Simulation summary

According to r2SCAN meta-GGA, Pt4Fe3Ti2 in C2/m, monoclinic has a 3d-projected electron count per Ti site in the occupied bands of 2.9, a centroid of the occupied Ti 3d PDOS (EF = 0) of -2.44 eV, a 3d-projected electron count per Fe site in the occupied bands of 6.6, a centroid of the occupied Fe 3d PDOS (EF = 0) of -3.05 eV, a 5d-projected electron count per Pt site in the occupied bands of 8.9 and a centroid of the occupied Pt 5d PDOS (EF = 0) of -4.04 eV.
At the r2SCAN meta-GGA level, PtIrLa in P-6m2, hexagonal shows a 5d-projected electron count per Pt site in the occupied bands of 8.9 and a centroid of the occupied Pt 5d PDOS (EF = 0) of -3.42 eV.
At the r2SCAN meta-GGA level, ZnCe2BaS5 in I4/mcm, tetragonal shows a 5p-projected electron count per Ba site in the occupied bands of 6.0, an occupied Ba 5p band center relative to the valence band maximum of -13.44 eV, a 5d-projected electron count per Ce site in the occupied bands of 1.8, a 4f-projected electron count per Ce site in the occupied bands of 1.2, an occupied Ce 4f band center relative to the valence band maximum of -0.37 eV and a 3d-projected electron count per Zn site in the occupied bands of 10.
According to r2SCAN meta-GGA, Zn2Li3SbO6 in C2/m, monoclinic has a 3d-projected electron count per Zn site in the occupied bands of 9.9, an occupied Zn 3d band center relative to the valence band maximum of -4.33 eV, a 5s-projected electron count per Sb site in the occupied bands of 0.7, an occupied Sb 5s band center relative to the valence band maximum of -7.87 eV, a 5p-projected electron count per Sb site in the occupied bands of 1.1 and an occupied Sb 5p band center relative to the valence band maximum of -4.72 eV.
According to r2SCAN meta-GGA, CuBa2TlO5 (Tl-1201) has a 3d-projected electron count per Cu site in the occupied bands of 9.1, a centroid of the occupied Cu 3d PDOS (EF = 0) of -2.76 eV, a 2p-projected electron count per O site in the occupied bands of 5.1 and a centroid of the occupied O 2p PDOS (EF = 0) of -1.79 eV.
According to r2SCAN meta-GGA, Ba6H8S in R-3, rhombohedral has a 5p-projected electron count per Ba site in the occupied bands of 6.0, a centroid of the occupied Ba 5p PDOS (EF = 0) of -14.21 eV, a 1s-projected electron count per H site in the occupied bands of 1.6, a centroid of the occupied H 1s PDOS (EF = 0) of -3.60 eV, a 3p-projected electron count per S site in the occupied bands of 5.5 and a centroid of the occupied S 3p PDOS (EF = 0) of -3.36 eV.
According to r2SCAN+rVV10, C4H4ClN3 in Cmce, orthorhombic has a 2p-projected electron count per C site in the occupied bands of 2.3, an occupied C 2p band center relative to the valence band maximum of -5.88 eV, a 1s-projected electron count per H site in the occupied bands of 0.6, an occupied H 1s band center relative to the valence band maximum of -6.86 eV, a 2p-projected electron count per N site in the occupied bands of 3.7 and an occupied N 2p band center relative to the valence band maximum of -4.52 eV.
At the r2SCAN+rVV10 level, C12H10Br3N2Sb in P-1, triclinic shows a 5s-projected electron count per Sb site in the occupied bands of 1.9, an occupied Sb 5s band center relative to the valence band maximum of -7.38 eV, a 5p-projected electron count per Sb site in the occupied bands of 1.8, an occupied Sb 5p band center relative to the valence band maximum of -3.56 eV, a 4p-projected electron count per Br site in the occupied bands of 5.4 and an occupied Br 4p band center relative to the valence band maximum of -1.81 eV.
At the r2SCAN meta-GGA level, ZnAuAgY in F-43m, cubic shows a 4d-projected electron count per Y site in the occupied bands of 2.6, a centroid of the occupied Y 4d PDOS (EF = 0) of -2.46 eV, a 4d-projected electron count per Ag site in the occupied bands of 9.8, a centroid of the occupied Ag 4d PDOS (EF = 0) of -4.74 eV, a 5d-projected electron count per Au site in the occupied bands of 9.6 and a centroid of the occupied Au 5d PDOS (EF = 0) of -4.79 eV.
At the r2SCAN meta-GGA level, Y2MoO12Se3 in P-1, triclinic shows a 4d-projected electron count per Y site in the occupied bands of 1.1, an occupied Y 4d band center relative to the valence band maximum of -3.42 eV, a 4d-projected electron count per Mo site in the occupied bands of 3.4, an occupied Mo 4d band center relative to the valence band maximum of -4.27 eV, a 4p-projected electron count per Se site in the occupied bands of 2.1 and an occupied Se 4p band center relative to the valence band maximum of -4.81 eV.
At the r2SCAN meta-GGA level, SnCrSeF2 in P4/mmm, tetragonal shows a 3d-projected electron count per Cr site in the occupied bands of 4.3, a centroid of the occupied Cr 3d PDOS (EF = 0) of -2.60 eV, a 5s-projected electron count per Sn site in the occupied bands of 1.9, a centroid of the occupied Sn 5s PDOS (EF = 0) of -6.76 eV, a 5p-projected electron count per Sn site in the occupied bands of 1.3 and a centroid of the occupied Sn 5p PDOS (EF = 0) of -3.77 eV.
According to r2SCAN meta-GGA, La2Au6Ge3 in P-62m has a 5d-projected electron count per La site in the occupied bands of 2.1, a centroid of the occupied La 5d PDOS (EF = 0) of -3.01 eV, a 4f-projected electron count per La site in the occupied bands of 0.2, a centroid of the occupied La 4f PDOS (EF = 0) of -2.22 eV, a 5d-projected electron count per Au site in the occupied bands of 9.6 and a centroid of the occupied Au 5d PDOS (EF = 0) of -4.99 eV.
According to r2SCAN+rVV10, GaSiTe3 in P-31m, trigonal has a 4s-projected electron count per Ga site in the occupied bands of 1.2, an occupied Ga 4s band center relative to the valence band maximum of -6.36 eV, a 4p-projected electron count per Ga site in the occupied bands of 1.9, a 3p-projected electron count per Si site in the occupied bands of 2.6, a 5s-projected electron count per Te site in the occupied bands of 1.8 and an occupied Te 5s band center relative to the valence band maximum of -10.78 eV.
According to r2SCAN+rVV10, C8H10F2N6O3 in P-1, triclinic has a 2p-projected electron count per N site in the occupied bands of 3.8, an occupied N 2p band center relative to the valence band maximum of -5.37 eV, a 2p-projected electron count per F site in the occupied bands of 5.2 and an occupied F 2p band center relative to the valence band maximum of -6.30 eV.
According to r2SCAN meta-GGA, ZnHgBaF6 in P312, trigonal has a 5p-projected electron count per Ba site in the occupied bands of 6.0, an occupied Ba 5p band center relative to the valence band maximum of -9.46 eV, a 5d-projected electron count per Hg site in the occupied bands of 9.9, an occupied Hg 5d band center relative to the valence band maximum of -3.65 eV, a 3d-projected electron count per Zn site in the occupied bands of 10 and an occupied Zn 3d band center relative to the valence band maximum of -2.66 eV.
At the r2SCAN meta-GGA level, IrRh4La2B4 in Fmmm, orthorhombic shows a 5d-projected electron count per Ir site in the occupied bands of 7.8, a centroid of the occupied Ir 5d PDOS (EF = 0) of -3.89 eV, a 2p-projected electron count per B site in the occupied bands of 2.4 and a centroid of the occupied B 2p PDOS (EF = 0) of -4.38 eV.
According to r2SCAN meta-GGA, SrNi4Si6 in I-42m has a 3d-projected electron count per Ni site in the occupied bands of 8.9, a centroid of the occupied Ni 3d PDOS (EF = 0) of -3.11 eV, a 3p-projected electron count per Si site in the occupied bands of 2.9 and a centroid of the occupied Si 3p PDOS (EF = 0) of -4.15 eV.
According to r2SCAN+rVV10, Tl2PdI2Cl2 in Pmm2 has a 6s-projected electron count per Tl site in the occupied bands of 2.0, an occupied Tl 6s band center relative to the valence band maximum of -3.91 eV, a 6p-projected electron count per Tl site in the occupied bands of 0.8, a 4d-projected electron count per Pd site in the occupied bands of 9.0, an occupied Pd 4d band center relative to the valence band maximum of -2.00 eV and a 5p-projected electron count per I site in the occupied bands of 5.1.
According to r2SCAN+U, NpTlRbF6 in P-31c, trigonal has a 6d-projected electron count per Np site in the occupied bands of 1.2, an occupied Np 6d band center relative to the valence band maximum of -4.36 eV, a 5f-projected electron count per Np site in the occupied bands of 3.7, an occupied Np 5f band center relative to the valence band maximum of -0.84 eV, a 2p-projected electron count per F site in the occupied bands of 5.5 and an occupied F 2p band center relative to the valence band maximum of -3.65 eV.
According to r2SCAN meta-GGA, Ir2PdZn9 in P4/mmm has a 5d-projected electron count per Ir site in the occupied bands of 8.6, a centroid of the occupied Ir 5d PDOS (EF = 0) of -2.72 eV, a 4d-projected electron count per Pd site in the occupied bands of 9.6, a centroid of the occupied Pd 4d PDOS (EF = 0) of -3.51 eV, a 3d-projected electron count per Zn site in the occupied bands of 10 and a centroid of the occupied Zn 3d PDOS (EF = 0) of -7.77 eV.
According to r2SCAN meta-GGA, SnGa4O8 in C2/m, monoclinic has a 5p-projected electron count per Sn site in the occupied bands of 0.9, an occupied Sn 5p band center relative to the valence band maximum of -3.69 eV, a 2p-projected electron count per O site in the occupied bands of 5.0 and an occupied O 2p band center relative to the valence band maximum of -2.35 eV.
According to r2SCAN meta-GGA, Sn4RhNiLa2 in Amm2, orthorhombic has a 4d-projected electron count per Rh site in the occupied bands of 8.5, a centroid of the occupied Rh 4d PDOS (EF = 0) of -2.45 eV, a 5s-projected electron count per Sn site in the occupied bands of 1.3, a centroid of the occupied Sn 5s PDOS (EF = 0) of -7.76 eV, a 5p-projected electron count per Sn site in the occupied bands of 2.7 and a centroid of the occupied Sn 5p PDOS (EF = 0) of -2.84 eV.
According to r2SCAN meta-GGA, GaZn2IrSc4 in R-3m, rhombohedral has a 4s-projected electron count per Ga site in the occupied bands of 1.3, a centroid of the occupied Ga 4s PDOS (EF = 0) of -6.62 eV, a 4p-projected electron count per Ga site in the occupied bands of 3.0 and a centroid of the occupied Ga 4p PDOS (EF = 0) of -2.31 eV.
At the r2SCAN meta-GGA level, TcCdO4Cl in C2/m, monoclinic shows a 4d-projected electron count per Cd site in the occupied bands of 9.9, an occupied Cd 4d band center relative to the valence band maximum of -6.36 eV, a 4d-projected electron count per Tc site in the occupied bands of 4.2, an occupied Tc 4d band center relative to the valence band maximum of -5.13 eV, a 2p-projected electron count per O site in the occupied bands of 4.7 and an occupied O 2p band center relative to the valence band maximum of -2.85 eV.
According to r2SCAN meta-GGA, Y2GeO7C in P-1, triclinic has a 2p-projected electron count per C site in the occupied bands of 1.4, an occupied C 2p band center relative to the valence band maximum of -6.02 eV, a 2p-projected electron count per O site in the occupied bands of 4.9 and an occupied O 2p band center relative to the valence band maximum of -2.71 eV.
At the r2SCAN meta-GGA level, InAu4Ca3 in R-3m, rhombohedral shows a 5d-projected electron count per Au site in the occupied bands of 9.8, a centroid of the occupied Au 5d PDOS (EF = 0) of -4.62 eV, a 5s-projected electron count per In site in the occupied bands of 1.6, a centroid of the occupied In 5s PDOS (EF = 0) of -5.19 eV, a 5p-projected electron count per In site in the occupied bands of 2.7 and a centroid of the occupied In 5p PDOS (EF = 0) of -2.67 eV.
According to r2SCAN meta-GGA, ZnLa2Si in Fm-3m, cubic has a 3p-projected electron count per Si site in the occupied bands of 2.9 and a centroid of the occupied Si 3p PDOS (EF = 0) of -1.92 eV.
At the r2SCAN+rVV10 level, C7H10F6O3 in P21, monoclinic shows a 2p-projected electron count per C site in the occupied bands of 2.4, an occupied C 2p band center relative to the valence band maximum of -4.98 eV, a 1s-projected electron count per H site in the occupied bands of 0.6, an occupied H 1s band center relative to the valence band maximum of -4.71 eV, a 2p-projected electron count per O site in the occupied bands of 4.8 and an occupied O 2p band center relative to the valence band maximum of -3.14 eV.
At the r2SCAN+rVV10 level, BaCaHgBi2 in Cmc21 shows a 6p-projected electron count per Bi site in the occupied bands of 4.6 and a centroid of the occupied Bi 6p PDOS (EF = 0) of -2.05 eV.
At the r2SCAN meta-GGA level, AuPtF6 in P-1, triclinic shows a 5d-projected electron count per Pt site in the occupied bands of 7.4, an occupied Pt 5d band center relative to the valence band maximum of -3.56 eV, a 5d-projected electron count per Au site in the occupied bands of 9.2, an occupied Au 5d band center relative to the valence band maximum of -2.10 eV, a 2p-projected electron count per F site in the occupied bands of 5.5 and an occupied F 2p band center relative to the valence band maximum of -4.05 eV.
At the r2SCAN+U level, Rb3K2PuO6 in C2/m shows a 5f-projected electron count per Pu site in the occupied bands of 4.7, an occupied Pu 5f band center relative to the valence band maximum of -1.41 eV, a 2p-projected electron count per O site in the occupied bands of 4.8 and an occupied O 2p band center relative to the valence band maximum of -1.32 eV.
According to r2SCAN meta-GGA, CrFe3Pd12 in P4/mmm has a 3d-projected electron count per Cr site in the occupied bands of 4.8, a centroid of the occupied Cr 3d PDOS (EF = 0) of -1.68 eV, a 3d-projected electron count per Fe site in the occupied bands of 6.3, a centroid of the occupied Fe 3d PDOS (EF = 0) of -4.05 eV, a 4d-projected electron count per Pd site in the occupied bands of 9.3 and a centroid of the occupied Pd 4d PDOS (EF = 0) of -2.94 eV.